Relaxed structures from a DFT study of these cases:
- an N dangling bond (backed by two Si and one Ga) with added F near the interface of Si3N4 on the polar faces of Al0.25Ga0.75N
- an N dangling bond (backed by two Si and one Ga) near the interface of Si3N4 on the polar faces of Al0.25Ga0.75N

They can include metastable forms and reference structures, such as a clean host or a free molecule. Learned potentials proposed many of the starting structures, and made any amorphous part.

A periodic cell (Al20FGa55H21N146Si50, net moment 1 μB), relaxed in r2SCAN:
293
Lattice="11.4786 0 0 -0.4415 11.4701 0 -0.3003 -0.2072 23.7841" pbc="T T T"
N 10.11 1.251 0.743
N 9.136 4.358 0.724
N 6.954 1.991 0.841
N 3.829 2.762 0.834
N 6.085 5.046 0.761
N -0.034 6.456 0.849
N 0.766 3.498 0.859
N 8.299 7.361 0.916
N 5.214 8.067 0.92
N 10.539 9.67 0.947
N 4.262 11.126 0.862
N 1.619 0.428 1.027
N 3.081 5.815 0.97
N 2.133 8.902 0.967
N 7.488 10.415 0.954
Ga 8.697 2.465 1.332
Ga 6.553 0.263 1.424
Al 0.367 1.676 1.402
Ga 5.669 3.202 1.421
Ga 10.12 7.83 1.446
Al 9.213 10.989 1.408
Ga 3.334 0.941 1.469
Ga 2.555 4.103 1.483
Ga 10.903 4.729 1.527
Ga 7.828 5.554 1.477
Al 4.748 6.285 1.455
Ga 1.777 7.02 1.496
Ga 6.979 8.661 1.501
Al 0.823 10.21 1.49
Ga 3.911 9.37 1.573
N 0.337 1.754 3.331
N 8.738 2.517 3.339
N 9.192 10.922 3.314
N 6.507 0.196 3.387
N 3.467 0.971 3.418
N 5.629 3.329 3.379
N 2.546 4.061 3.433
N 10.924 4.79 3.42
N 7.799 5.544 3.394
N 4.8 6.331 3.382
N 10.068 7.829 3.375
N 6.924 8.607 3.428
N 0.833 10.071 3.386
N 1.712 7.104 3.452
N 3.879 9.326 3.48
Ga 1.66 0.45 3.942
Ga 10.066 1.242 3.97
Ga 6.955 2.005 3.95
Ga 3.875 2.763 4.009
Ga 0.788 3.495 4.025
Ga 9.152 4.27 4.017
Al 6.058 5.057 3.986
Al 3.025 5.821 3.96
Ga -0.069 6.576 4.031
Ga 8.287 7.341 4.001
Al 5.201 8.078 4.022
Al 2.114 8.858 4.038
Ga 10.516 9.646 3.978
Ga 7.421 10.423 3.988
Ga 4.324 11.159 4.051
N 1.663 0.452 5.915
N 10.064 1.22 5.925
N 6.944 1.947 5.922
N 3.862 2.748 5.949
N 6.071 5.037 5.868
N 2.97 5.836 5.876
N 8.294 7.354 5.933
N 5.163 8.122 5.9
N 2.132 8.847 5.929
N 10.505 9.643 5.921
N 7.382 10.445 5.94
N 0.749 3.532 5.969
N 9.209 4.294 5.955
N -0.066 6.546 5.977
N 4.335 11.127 6.001
Al 6.51 0.205 6.538
Ga 8.719 2.483 6.52
Ga 5.635 3.252 6.535
Ga 2.54 4.043 6.539
Al 10.948 4.789 6.541
Ga 7.831 5.553 6.509
Ga 4.745 6.316 6.518
Al 1.687 7.09 6.501
Ga 10.076 7.864 6.54
Ga 6.94 8.639 6.512
Al 3.862 9.361 6.522
Ga 9.173 10.908 6.548
Ga 3.418 0.959 6.566
Ga 0.352 1.722 6.574
Ga 0.8 10.142 6.564
N 6.495 0.204 8.439
N 10.953 4.778 8.431
N 7.779 5.544 8.438
N 1.685 7.094 8.386
N 6.899 8.617 8.449
N 3.88 9.322 8.409
N 3.38 0.992 8.527
N 0.38 1.683 8.541
N 8.714 2.483 8.458
N 5.592 3.274 8.489
N 2.575 3.996 8.492
N 4.788 6.309 8.47
N 10.061 7.902 8.479
N 0.806 10.187 8.534
N 9.17 10.902 8.497
Ga 9.153 4.294 9.004
Al 6.059 5.022 9.035
Ga -0.082 6.596 9.011
Ga 8.267 7.35 8.997
Al 5.176 8.084 9.013
Ga 4.266 11.126 9.046
Ga 10.047 1.22 9.099
Ga 6.938 1.986 9.079
Al 3.863 2.743 9.085
Ga 0.803 3.499 9.117
Ga 2.982 5.809 9.066
Ga 2.113 8.857 9.105
Ga 7.387 10.396 9.071
Al 1.681 0.444 9.172
Ga 10.518 9.686 9.18
N 9.142 4.287 10.921
N 6.067 4.99 10.921
N -0.07 6.636 10.93
N 8.28 7.365 10.9
N 5.151 8.083 10.893
N 10.026 1.276 11.037
N 6.992 1.963 11.048
N 3.865 2.746 10.978
N 2.919 5.836 11.002
N 7.385 10.392 11.027
N 4.212 11.042 10.984
N 1.653 0.446 11.105
N 0.772 3.474 11.11
N 2.128 8.814 11.074
N 10.51 9.748 11.198
Ga 6.42 0.148 11.549
Al 8.741 2.553 11.543
Ga 10.917 4.845 11.463
Ga 7.807 5.592 11.523
Ga 4.731 6.272 11.52
Ga 6.92 8.583 11.529
Al 0.303 1.692 11.639
Ga 5.629 3.22 11.602
Al 1.629 7.067 11.622
Ga 10.029 7.897 11.553
Al 3.879 9.267 11.582
Ga 3.446 0.963 11.679
Ga 2.56 4.045 11.711
Ga 9.081 11.011 11.732
Ga 0.881 10.114 11.866
H 0.171 1.46 13.209
H 3.788 1.151 13.279
N 8.903 2.905 13.346
N 6.021 -0.056 13.369
N 10.73 5.172 13.373
N 7.991 5.707 13.431
N 4.929 6.12 13.418
N 9.889 7.789 13.443
N 6.893 8.251 13.407
N 1.35 7.152 13.477
N 3.987 8.701 13.53
N 2.924 4.232 13.565
N 5.529 3.139 13.682
N 8.962 -0.029 13.754
H -0.081 4.505 13.799
N 1.469 9.825 13.847
H 6.5 3.372 13.919
Si 9.089 4.528 13.868
Si 8.283 7.343 13.934
H 4.197 9.636 13.921
Si -0.273 6.816 13.969
Si 5.408 7.619 14.019
Si 4.509 4.647 14.135
H 0.377 2.576 14.227
Si 2.308 8.358 14.267
H 9.246 10.923 14.302
Si 5.493 1.303 14.352
Si 6.893 11.154 14.418
Si 8.765 1.688 14.523
N 0.489 3.345 14.907
Si 2.117 3.85 14.997
N 7.173 1.352 15.061
Si 0.778 10.514 15.185
N 1.344 0.735 15.395
N 9.144 4.285 15.539
N 10.513 10.472 15.544
N 3.29 2.718 15.643
N 8.307 7.681 15.644
N 4.579 0.465 15.712
N 10.018 1.788 15.737
N -0.424 6.768 15.684
N 6.555 10.15 15.727
N 5.602 7.648 15.755
N 4.675 4.843 15.869
Si 10.566 3.418 15.95
N 1.948 5.245 16.049
N 2.729 8.186 15.964
Si 2.904 1.165 16.102
H 8.995 5.104 16.109
Si 11.22 0.699 16.183
Si 6.988 8.569 16.282
Si 9.822 7.739 16.427
N 10.12 9.461 16.623
Si 4.509 3.34 16.741
Si 4.274 8.015 16.675
Si 5.266 10.92 16.698
H 6.446 2.136 16.799
Si 0.497 5.754 16.757
Si 3.39 5.38 16.927
N 1.213 10.11 16.853
N 11.072 4.286 17.32
N 4.257 9.648 17.333
Si 2.547 9.368 17.43
N 5.728 2.435 17.467
H 7.055 6.259 17.723
Si -0.278 10.209 17.684
N 2.596 1.406 17.762
N 6.817 0.166 17.924
N -0.205 0.388 17.875
N 3.762 6.775 17.922
N 9.659 6.882 17.94
N 3.511 4.052 17.974
N 7.093 8.839 18.001
N 0.869 6.815 18.087
H 2.217 0.646 18.306
Si 8.225 6.239 18.616
Si 7.349 10.453 18.667
Si 2.773 2.781 18.777
Si 10.204 4.001 18.829
Si 5.994 1.413 18.925
N 9.731 2.37 18.945
H 8.72 2.355 19.002
Si 2.284 7.196 18.959
Si 10.966 6.635 19.069
N 2.272 8.922 19.146
F -0.322 9.537 19.082
N 8.546 4.648 19.155
Si 10.377 0.829 19.301
N 8.78 11.008 19.46
Si 6.608 8.164 19.605
N 4.053 2.314 19.83
N -0.297 5.066 19.753
Si 4.465 6.191 19.755
N 5.253 0.096 19.894
N 1.495 3.11 19.868
N 5.575 4.879 19.95
N 5.099 7.698 20.05
N 6.639 2.561 20.113
N 2.644 5.95 20.116
N 7.84 7.069 20.096
Si 7.265 4.17 20.222
N 2.347 0.324 20.254
N 6.845 9.766 20.297
N 10.63 7.544 20.383
Si 1.24 4.756 20.52
Si 3.931 0.804 20.645
Si 5.095 3.347 20.594
Si 2.069 10.052 20.581
N -0.297 0.952 20.836
Si 1.276 1.611 20.845
Si 5.235 10.229 20.952
Si 8.379 10.363 21.064
Si 9.122 7.263 21.192
H 0.09 10.876 21.239
N 0.586 9.993 21.444
Si -0.471 8.73 21.507
N 3.507 9.943 21.529
N 9.235 8.991 21.763
N 7.385 4.363 21.999
N 8.811 0.271 22.072
N 4.587 3.664 22.211
N 0.781 4.897 22.23
N 4.076 1.015 22.339
N 9.558 5.963 22.323
N 1.743 2.349 22.361
N 10.163 3.07 22.402
H 5.509 6.158 22.373
N 5.724 10.541 22.522
H 7.931 0.369 22.582
Si 10.151 1.269 22.568
N 0.303 7.717 22.596
Si 8.957 4.334 22.738
Si 5.813 4.772 22.793
Si 3.444 2.476 22.895
Si 0.4 3.335 22.901
Si -0.247 6.154 22.867
Si 4.153 10.956 22.921
H 0.597 8.166 23.44
H 8.011 7.14 23.683
H 4.897 7.937 23.684
H 10.146 9.469 23.712
H 6.923 10.226 23.72
H 2.037 8.729 23.75

A periodic cell (Al20FGa55H21N146Si50, charge -1), relaxed in r2SCAN:
293
Lattice="11.4786 0 0 -0.4415 11.4701 0 -0.3003 -0.2072 23.7841" pbc="T T T"
H 7.269 10.33 0.014
N 10.192 1.214 0.476
N 0.035 6.653 0.544
N 9.173 4.42 0.686
N 6.987 1.992 0.785
N 3.827 2.725 0.84
N 0.743 3.54 0.844
N 6.085 5.039 0.773
N 2.12 8.91 0.832
N 10.556 9.694 0.813
N 4.298 11.09 0.774
N 1.63 0.428 0.947
N 3.096 5.817 0.949
N 8.297 7.382 0.917
N 5.237 8.052 0.904
N 7.462 10.434 1
Ga 8.739 2.509 1.238
Al 0.399 1.693 1.349
Ga 10.133 7.87 1.326
Al 9.243 10.982 1.304
Ga 6.528 0.288 1.414
Ga 3.356 0.903 1.431
Ga 5.683 3.2 1.393
Ga 10.947 4.891 1.399
Ga 7.83 5.582 1.443
Al 4.76 6.279 1.447
Ga 1.785 7.062 1.369
Al 0.834 10.198 1.404
Ga 2.574 4.107 1.454
Ga 6.98 8.643 1.534
Ga 3.896 9.342 1.486
N 8.785 2.523 3.249
N 9.222 10.945 3.224
N 0.353 1.764 3.266
N 10.959 4.856 3.311
N 10.096 7.851 3.287
N 0.855 10.082 3.316
N 6.521 0.213 3.363
N 3.486 0.961 3.379
N 5.657 3.328 3.353
N 2.571 4.064 3.401
N 7.819 5.555 3.366
N 4.82 6.336 3.369
N 1.73 7.12 3.367
N 6.941 8.62 3.443
N 3.891 9.326 3.413
Ga 1.679 0.452 3.911
Ga 10.092 1.249 3.935
Ga 6.991 2.02 3.925
Ga 9.197 4.294 3.947
Al 3.037 5.836 3.92
Ga 10.541 9.656 3.922
Ga 3.897 2.76 3.984
Ga 0.8 3.527 3.961
Al 6.082 5.063 3.97
Ga -0.038 6.618 3.988
Ga 8.326 7.35 3.972
Al 5.21 8.085 4.009
Al 2.132 8.863 3.991
Ga 7.449 10.441 3.961
Ga 4.339 11.15 4.028
N 2.993 5.846 5.844
N 1.689 0.463 5.882
N 10.091 1.23 5.885
N 6.981 1.96 5.894
N 3.89 2.754 5.924
N 0.77 3.549 5.914
N 9.247 4.304 5.895
N 6.1 5.045 5.854
N -0.036 6.563 5.936
N 8.329 7.363 5.906
N 5.186 8.131 5.887
N 2.16 8.854 5.891
N 10.53 9.654 5.871
N 7.415 10.458 5.912
N 4.365 11.132 5.977
Al 6.542 0.216 6.528
Ga 0.38 1.742 6.55
Ga 8.754 2.502 6.505
Ga 5.663 3.26 6.533
Ga 2.565 4.054 6.524
Al 10.978 4.806 6.519
Ga 7.867 5.56 6.495
Ga 4.767 6.321 6.518
Al 1.717 7.097 6.49
Ga 10.108 7.876 6.528
Ga 6.971 8.646 6.502
Al 3.889 9.369 6.521
Ga 0.826 10.148 6.542
Ga 9.204 10.917 6.535
Ga 3.449 0.966 6.56
N 6.534 0.216 8.429
N 8.751 2.503 8.441
N 10.989 4.792 8.41
N 7.819 5.551 8.428
N 1.722 7.091 8.376
N 6.939 8.623 8.443
N 3.919 9.329 8.406
N 3.42 1 8.518
N 0.412 1.702 8.512
N 5.625 3.281 8.487
N 2.608 4.005 8.482
N 4.819 6.311 8.473
N 10.1 7.908 8.465
N 0.84 10.189 8.508
N 9.205 10.909 8.481
Ga 9.197 4.31 9.024
Ga -0.044 6.603 9.03
Ga 8.309 7.357 9.014
Al 5.215 8.086 9.028
Ga 10.081 1.232 9.092
Ga 6.977 1.997 9.094
Al 3.894 2.753 9.11
Ga 0.838 3.517 9.133
Al 6.099 5.028 9.053
Ga 3.012 5.811 9.103
Ga 2.149 8.855 9.107
Ga 7.422 10.407 9.086
Ga 4.308 11.134 9.072
Al 1.711 0.453 9.157
Ga 10.554 9.69 9.185
N 9.195 4.307 10.941
N 6.119 4.991 10.943
N -0.024 6.643 10.948
N 8.335 7.371 10.919
N 5.201 8.076 10.908
N 10.059 1.286 11.023
N 3.901 2.758 11.005
N 7.426 10.403 11.043
N 4.266 11.047 11.007
N 1.672 0.452 11.062
N 7.042 1.98 11.059
N 0.814 3.493 11.124
N 2.951 5.833 11.05
N 2.175 8.801 11.06
N 10.551 9.745 11.192
Ga 10.966 4.865 11.533
Ga 6.465 0.168 11.606
Al 0.34 1.701 11.637
Al 8.794 2.572 11.57
Ga 5.666 3.216 11.646
Ga 7.855 5.604 11.576
Ga 4.774 6.262 11.567
Ga 10.086 7.897 11.608
Ga 6.972 8.586 11.561
Al 3.921 9.265 11.599
Ga 3.455 0.957 11.723
Al 1.659 7.077 11.685
Ga 9.134 11.02 11.745
Ga 2.599 4.042 11.808
Ga 0.937 10.121 11.853
H 0.168 1.508 13.195
H 3.611 1.074 13.28
N 6.147 0.044 13.442
N 9.005 2.928 13.369
N 10.793 5.219 13.447
N 6.958 8.248 13.436
N 8.063 5.728 13.486
N 4.984 6.092 13.463
N 9.955 7.815 13.499
N 4.059 8.703 13.53
N 1.371 7.203 13.556
N 5.608 3.136 13.742
N 2.956 4.226 13.681
N 1.592 9.897 13.737
N 9.088 -0.024 13.784
H 6.574 3.428 13.938
Si 9.167 4.55 13.931
H -0.013 4.558 13.897
H 4.281 9.632 13.93
Si 8.361 7.374 13.996
Si 5.463 7.607 14.044
Si -0.234 6.856 14.125
Si 4.551 4.628 14.227
H 0.441 2.677 14.325
Si 2.375 8.411 14.297
H 9.388 10.93 14.299
Si 5.713 1.37 14.525
Si 7.021 11.184 14.488
Si 8.925 1.713 14.561
N 0.525 3.467 14.976
Si 1.066 10.801 15.034
N 1.426 1.026 15.23
N 7.369 1.386 15.157
Si 2.185 3.827 15.157
N 10.844 10.583 15.505
N 9.203 4.28 15.597
N 5.649 7.661 15.748
N 8.4 7.76 15.705
N 4.812 0.549 15.811
N 10.134 1.806 15.801
N 3.359 2.644 15.76
N 6.679 10.173 15.794
N -0.431 6.767 15.875
Si 10.633 3.445 16.04
N 4.699 4.789 15.951
N 2.802 8.166 15.986
Si -0.041 0.779 16.121
Si 2.97 1.017 16.227
H 8.996 5.05 16.218
N 1.958 5.257 16.251
Si 7.013 8.562 16.301
N 2.087 10.762 16.44
Si 9.717 7.51 16.752
Si 4.346 7.965 16.764
Si 5.342 10.886 16.764
Si 4.503 3.294 16.861
H 6.435 2.105 16.98
Si 0.501 5.758 17.001
Si 3.457 5.391 17.05
F 0.727 9 17.115
Si -0.541 10.085 17.101
Si 2.574 9.423 17.31
N 4.362 9.582 17.411
N 11.081 4.207 17.481
N 5.719 2.406 17.644
H 6.792 5.997 17.722
N -0.131 0.186 17.841
N 2.469 1.466 17.827
N 9.952 8.934 17.759
N 4.054 6.709 17.939
N 6.895 0.137 18.049
N 9.375 6.37 17.966
N 7.063 8.748 18.018
N 3.5 4.034 18.083
H 2.025 0.705 18.314
H 8.858 2.093 18.369
N 0.57 6.77 18.447
Si 7.906 5.948 18.682
Si 7.367 10.346 18.742
Si 2.634 2.803 18.825
N 9.699 2.176 18.94
Si 10.078 3.876 18.92
Si 5.942 1.276 19.022
N 2.162 8.938 19.148
N 8.353 4.387 19.234
Si 10.55 6.506 19.237
Si 10.385 0.648 19.278
N 8.951 10.683 19.414
Si 10.042 9.287 19.487
Si 6.481 8.115 19.572
Si 4.258 6.286 19.662
Si 1.615 7.343 19.734
N 4.968 -0.041 19.81
N 1.27 3.076 19.87
N 3.76 2.338 20.021
N 5.418 4.907 20.04
N 10.914 4.986 19.954
N 2.542 5.907 20.116
N 7.48 6.851 20.118
N 4.88 7.917 20.14
N 9.882 7.766 20.179
N 6.621 9.747 20.176
N 6.376 2.463 20.279
Si 7.102 4.02 20.32
N 2.124 0.338 20.39
N -0.047 9.889 20.388
Si 1.709 10.081 20.404
Si 1.114 4.706 20.487
Si 4.877 3.38 20.626
Si 4.76 9.739 20.649
Si 3.762 0.765 20.653
Si 1.121 1.624 20.926
H -0.409 10.688 20.925
N 10.986 0.943 21.006
Si 8.676 7.375 21.328
N 0.698 7.406 21.409
H 0.14 8.258 21.36
N 3.125 9.894 21.533
Si 7.246 10.099 21.768
N 8.359 0.288 22.028
N 7.344 4.323 22.055
N 0.772 4.863 22.204
N 9.539 6.045 22.231
N 8.193 8.752 22.183
N 4.065 0.956 22.338
N 4.499 3.667 22.288
N 5.519 10.157 22.262
H 7.557 0.832 22.37
Si 9.802 1.266 22.366
N 1.658 2.314 22.419
N 10.106 3.05 22.381
H 5.478 6.16 22.405
Si -0.165 6.277 22.498
Si 8.956 4.418 22.693
Si 5.76 4.766 22.799
Si 4.038 10.837 22.802
Si 3.416 2.427 22.901
Si 0.366 3.376 22.902
H 1.894 8.682 23.594
H 10.2 9.46 23.573
H 7.942 7.336 23.689
H 4.966 7.903 23.667

A periodic cell (Al20FGa55H21N146Si50, charge -1), relaxed in r2SCAN:
293
Lattice="11.4786 0 0 -0.4415 11.4701 0 -0.3003 -0.2072 23.7841" pbc="T T T"
H 7.308 10.274 0.007
N 10.198 1.192 0.484
N 9.158 4.407 0.667
N 6.1 5.04 0.735
N 0.014 6.6 0.682
N 4.301 11.091 0.737
N 6.988 1.985 0.773
N 3.827 2.733 0.807
N 10.557 9.669 0.83
N 1.632 0.415 0.944
N 0.746 3.525 0.858
N 8.296 7.377 0.942
N 5.234 8.048 0.888
N 2.115 8.892 0.862
N 3.083 5.807 0.969
N 7.466 10.42 0.994
Ga 8.741 2.5 1.218
Al 0.401 1.677 1.348
Al 9.247 10.966 1.308
Ga 6.53 0.276 1.384
Ga 3.362 0.906 1.395
Ga 5.685 3.204 1.355
Ga 10.924 4.849 1.43
Ga 7.831 5.57 1.438
Al 4.76 6.269 1.419
Ga 1.786 7.053 1.416
Ga 10.125 7.856 1.377
Al 0.837 10.184 1.407
Ga 2.573 4.094 1.456
Ga 6.971 8.634 1.532
Ga 3.892 9.342 1.458
N 8.787 2.512 3.241
N 9.224 10.934 3.228
N 6.524 0.203 3.344
N 0.355 1.751 3.268
N 5.659 3.323 3.331
N 10.954 4.832 3.339
N 10.094 7.844 3.325
N 0.855 10.075 3.322
N 3.492 0.955 3.356
N 2.573 4.05 3.406
N 7.823 5.544 3.366
N 4.825 6.328 3.354
N 1.733 7.109 3.404
N 6.94 8.613 3.443
N 3.894 9.322 3.397
Ga 1.688 0.445 3.897
Ga 10.093 1.24 3.928
Ga 6.992 2.011 3.9
Al 3.046 5.823 3.913
Ga 10.544 9.653 3.931
Ga 3.906 2.749 3.967
Ga 0.803 3.51 3.964
Ga 9.191 4.278 3.952
Al 6.083 5.054 3.955
Ga -0.039 6.601 3.997
Ga 8.319 7.34 3.975
Al 5.208 8.078 3.994
Al 2.138 8.858 3.987
Ga 7.449 10.435 3.95
Ga 4.343 11.142 4.007
N 6.104 5.038 5.843
N 3.003 5.836 5.843
N 1.697 0.456 5.876
N 10.096 1.223 5.884
N 6.986 1.952 5.881
N 3.899 2.743 5.914
N 0.777 3.537 5.919
N 9.248 4.293 5.902
N -0.032 6.552 5.947
N 8.33 7.356 5.911
N 5.188 8.125 5.878
N 2.167 8.851 5.89
N 10.536 9.65 5.881
N 7.42 10.453 5.906
N 4.37 11.125 5.965
Al 6.546 0.21 6.513
Ga 3.456 0.958 6.545
Ga 0.387 1.729 6.543
Ga 8.757 2.491 6.499
Ga 5.671 3.254 6.516
Ga 2.574 4.044 6.509
Al 10.982 4.793 6.514
Ga 7.868 5.551 6.486
Ga 4.776 6.315 6.504
Al 1.725 7.091 6.476
Ga 10.111 7.87 6.522
Ga 6.972 8.643 6.49
Al 3.895 9.364 6.51
Ga 0.835 10.143 6.536
Ga 9.207 10.912 6.53
N 6.538 0.211 8.419
N 8.758 2.493 8.442
N 10.994 4.78 8.409
N 7.825 5.546 8.421
N 1.733 7.091 8.367
N 6.945 8.624 8.434
N 3.927 9.324 8.4
N 3.426 0.993 8.509
N 0.421 1.688 8.514
N 5.636 3.279 8.475
N 2.618 3.998 8.471
N 4.834 6.31 8.463
N 10.107 7.906 8.463
N 0.851 10.184 8.507
N 9.211 10.907 8.481
Ga 9.198 4.304 9.011
Al 6.108 5.025 9.044
Ga -0.034 6.597 9.004
Ga 8.312 7.353 8.995
Al 5.226 8.085 9.019
Ga 10.091 1.226 9.093
Ga 6.98 1.992 9.081
Al 3.907 2.746 9.087
Ga 0.848 3.504 9.113
Ga 3.028 5.809 9.074
Ga 2.159 8.853 9.101
Ga 7.427 10.404 9.076
Ga 4.314 11.128 9.056
Al 1.724 0.443 9.155
Ga 10.565 9.69 9.174
N 9.193 4.304 10.931
N 6.131 4.994 10.939
N -0.012 6.635 10.923
N 8.339 7.372 10.9
N 5.22 8.08 10.903
N 10.074 1.283 11.034
N 7.043 1.976 11.05
N 3.917 2.749 10.981
N 2.974 5.835 11.018
N 7.431 10.407 11.039
N 4.27 11.042 10.995
N 1.692 0.439 11.073
N 0.828 3.478 11.111
N 2.188 8.801 11.066
N 10.566 9.752 11.188
Ga 10.974 4.852 11.486
Ga 6.465 0.168 11.59
Al 0.359 1.688 11.633
Al 8.793 2.566 11.553
Ga 5.674 3.222 11.633
Ga 7.865 5.616 11.576
Ga 4.789 6.27 11.557
Ga 10.094 7.897 11.558
Ga 6.99 8.589 11.558
Al 3.938 9.26 11.598
Ga 3.476 0.958 11.704
Al 1.676 7.064 11.653
Ga 9.137 11.015 11.745
Ga 2.62 4.044 11.75
Ga 0.954 10.107 11.873
H 0.24 1.46 13.208
H 3.668 1.11 13.274
N 6.092 0.041 13.422
N 8.971 2.92 13.353
N 10.799 5.184 13.4
N 9.985 7.826 13.44
N 7.002 8.277 13.444
N 8.092 5.761 13.494
N 5.018 6.119 13.453
N 1.393 7.147 13.515
N 4.082 8.693 13.53
N 2.987 4.245 13.607
N 5.592 3.152 13.732
N 9.031 -0.021 13.793
H 0 4.528 13.822
N 1.598 9.814 13.813
H 6.566 3.401 13.943
Si 9.165 4.542 13.9
H 4.263 9.625 13.938
Si -0.231 6.838 14.037
Si 8.414 7.412 14.009
Si 5.51 7.627 14.049
H 0.435 2.601 14.242
Si 4.564 4.667 14.214
Si 2.409 8.322 14.302
H 9.322 10.945 14.342
Si 5.624 1.366 14.478
Si 8.864 1.709 14.548
Si 6.958 11.196 14.477
N 0.562 3.35 14.938
N 7.288 1.398 15.139
Si 2.197 3.844 15.052
Si 0.958 10.565 15.144
N 1.56 0.775 15.392
N 9.207 4.256 15.562
N 10.725 10.593 15.562
N 10.13 1.791 15.743
N 3.388 2.735 15.692
N 10.982 6.711 15.746
N 8.503 7.867 15.724
N 4.67 0.472 15.786
N 5.734 7.679 15.755
N 6.589 10.197 15.775
N 4.68 4.871 15.945
Si 10.643 3.413 15.985
N 2.865 8.02 15.958
Si -0.068 0.762 16.136
N 1.952 5.192 16.12
Si 3.036 1.189 16.18
H 9.054 5.061 16.153
Si 7.079 8.626 16.289
Si 4.398 7.947 16.735
Si 0.471 5.675 16.763
Si 9.846 7.57 16.772
N 1.359 9.986 16.786
Si 5.268 10.867 16.789
H 6.373 2.147 16.906
Si 4.48 3.402 16.865
Si 3.396 5.476 17.037
Si -0.291 10.172 17.192
N 11.044 4.217 17.43
N 4.261 9.572 17.401
N 5.641 2.407 17.57
H 6.882 6.341 17.59
F 1.025 6.932 17.595
Si 2.514 9.068 17.57
N 2.563 1.447 17.808
N 10.427 8.853 17.84
N -0.1 0.31 17.858
N 6.887 0.184 18
N 9.514 6.435 18.012
N 4.048 6.759 17.958
N 7.203 8.867 17.983
N 3.409 4.087 18.052
H 2.056 0.689 18.24
H 8.733 1.861 18.156
Si 7.932 6.059 18.574
Si 9.734 3.804 18.728
Si 7.454 10.454 18.702
N 9.486 2.1 18.804
Si 2.556 2.848 18.816
N 8.058 4.377 18.842
Si 5.934 1.331 18.977
Si 10.373 0.691 19.25
N 2.027 8.789 19.273
N 9.062 10.656 19.333
Si 10.493 6.345 19.477
Si 6.644 8.258 19.54
Si 10.192 9.259 19.54
N 0.687 6.121 19.683
Si 4.403 6.496 19.747
N 4.959 0.039 19.753
N 1.11 3.065 19.785
N 10.291 4.682 20.038
N 5.466 4.988 19.989
N 5.047 8.117 20.013
N 3.646 2.44 20.059
N 7.567 6.92 20.064
N 6.719 9.902 20.142
N 6.296 2.528 20.203
Si 7.023 4.09 20.174
N 9.976 7.761 20.286
N 2.12 0.362 20.351
Si 0.505 4.584 20.418
Si 1.796 7.215 20.424
Si 1.717 10.093 20.421
N -0.02 9.917 20.527
Si 3.747 0.831 20.618
Si 4.81 3.494 20.58
Si 4.831 9.833 20.593
N 3.103 6.277 20.71
Si 1.095 1.644 20.89
N 10.95 0.994 20.965
H -0.395 10.745 20.997
Si 8.701 7.43 21.375
N 3.171 9.935 21.48
H 0.293 8.431 21.845
Si 7.269 10.181 21.757
N 7.382 4.346 21.942
N 8.363 0.355 22.008
N 0.817 7.566 21.967
N 0.584 4.86 22.158
N 8.181 8.814 22.185
N 5.549 10.237 22.217
H 7.554 0.906 22.318
N 4.057 0.991 22.305
N 4.523 3.707 22.267
N 9.524 6.115 22.325
Si 9.802 1.285 22.367
N 1.644 2.349 22.382
N 10.098 3.03 22.429
H 5.561 6.199 22.385
Si 8.96 4.429 22.654
Si 5.802 4.789 22.744
Si -0.188 6.322 22.673
Si 4.049 10.872 22.759
Si 3.418 2.473 22.857
Si 0.342 3.372 22.92
H 4.962 7.887 23.649
H 1.826 8.58 23.622
H 10.194 9.427 23.59
H 7.961 7.308 23.713
